First-principles data

crystal  case  theory  remark  minimum Al–Al bond length [Å]  d_max(Al–Al) [Å]  surface–adsorbate Al–C bond length [Å]
Al(111) (clean surface)  surface Al atom (bonded to 9 Al, and to C of the adsorbate; 0.1 Å above the adsorbate-free surface's top heavy atom) beside the adsorbed product of the step CoCp(CO)2 → Co(C5H5)(CO)* + CO*, coverage 0.91 per nm²  r2SCAN+rVV10  the product may have lower forms  2.81  2.88  2.00